Q: What does MVS give for CaNaAt3 (P6_3/mmc, no. 194)?
A: The calculated band gap is 3.0 eV.

Q: What does PET-OMat-S (machine-learned potential) give for Ag3Mg2Ca (P4/mmm, no. 123)?
A: The Voigt–Reuss–Hill shear modulus is 21.37 GPa, the Young's modulus (Voigt–Reuss–Hill average) is 56.29 GPa, the elastic stiffness coefficient c11 is 63.71 GPa, the elastic stiffness coefficient c12 is 42.85 GPa, the elastic stiffness coefficient c13 is 43.47 GPa and the elastic stiffness coefficient c33 is 75.60 GPa.